ordered InGa0.5Al0.5O3 (space group P-6m2, hexagonal) by PBE (remark: doubtful: it includes the strain energy of another functional's geometry) -> E_f -2.03 eV/atom
Sn6S5Se (space group Amm2, orthorhombic) by LDA -> E_f -0.48 eV/atom
tantalum boride (Ta5B6) (space group Cmmm, orthorhombic) by PBE (remark: doubtful: it includes the strain energy of another functional's geometry) -> E_f -0.79 eV/atom
CrNiSTe (space group P3m1, trigonal) by SevenNet-l3i5 (machine-learned potential) (remark: doubtful: it relaxed to a cell whose proportions differ from the given one's by over 8%) -> E_f -0.21 eV/atom
ordered W0.5Mo0.5SeTe (space group P-6m2, hexagonal) by MACE-MPA-0+D3(BJ) (machine-learned potential) -> E_f -0.40 eV/atom
cesium rubidium tin iodide (CsRbSnI6) (space group F-43m, cubic) by PBE -> E_f -1.04 eV/atom
Ca3AsPO8 (space group R3m) by SevenNet-0 (machine-learned potential) -> E_f -2.57 eV/atom
zirconium molybdenum nitride (Zr2MoN3) (space group Immm, orthorhombic) by TPSS (remark: doubtful: it includes the strain energy of another functional's geometry) -> E_f -1.30 eV/atom